Computed values

rhombohedral ZnAlSbTe [No. 160] / HSE06+D3 / volume: 28 Å³/atom